DFT results

MnNiAl₂ (space group P4/mmm), (110) slab, slab thickness = 5.9 Å
functional: DFT-LDA
mean NN distance: 2.422 Å
geometric slab thickness excluding atomic radii: 4.125 Å
shortest nearest-neighbor distance: 2.362 Å

Ti2Ag, (001) film, about 12 Å thick, with Hf for the outermost Ti
functional: r²SCAN
vacuum work function: 4.14 eV

δ3-MoN, substitutional boron impurity at the nitrogen site (B_N) (site 2 of 2), B doping level: 12.5%
functional: GGA-PBEsol
density of states within about 0.4 eV of the Fermi energy: 0.470 states/eV per atom

ScBN₂ (space group Pmc2₁)
functional: r²SCAN
enthalpy of formation: -1.19 eV/atom

MgCdHg3S5 (space group Imm2), Ag substituting for Hg (site 3 of 3), 6.67% Ag
functional: r²SCAN
cell parameter a: 4.143 Å
b: 4.139 Å
cell parameter along the c axis: 29.22 Å
⟨d_NN⟩ (dopant site, 4-fold coordination): 2.528 Å
change in average atomic volume: -0.501 %

Re₂C (space group P6₃/mmc), neutral vacancy on the carbon sublattice (V_C), 24-atom supercell, C-rich conditions
functional: GGA-PBE
defect formation enthalpy ΔH_f: 1.71 eV

HfZrO4 (space group P21/c), neutral O vacancy (next to 2 Hf and 1 Zr), 36-atom cell
functional: DFT-LDA
average outward movement of the atoms coordinating the defect site: 0.014 Å
maximum displacement of a host atom from its unrelaxed position: 0.119 Å

Ag4GeCS6 (space group Cm), (010) surface, 5.9 Å film
functional: GGA-PBE
calculated direct band gap: 0.997 eV